compound  symmetry  system  functional  ionization potential (IP) [eV]
As2Se2S  C2/m  (100) surface  r2SCAN+D4  5.4